First-principles data

formula, case, theory, remark, quadrupole coupling C_Q of ⁶⁷Zn [MHz]
Ga-Zn-O in the amorphous phase (Ga:Zn at. ratio 1:2), "Zn atom (bonded to 3 O; to 4 O without the defect; 2.59 Å from the defect) at an O vacancy holding one H (charge +1; as H on metal; the missing O was bonded to 1 Ga and 3 Zn; nearest metals Ga at 1.7 Å, Zn at 2.2 Å, Zn at 2.3 Å, Zn at 2.6 Å and Zn at 3.4 Å)", LAK on r²SCAN geometries, such values missed their lab check; a learned potential made the glass, 49.9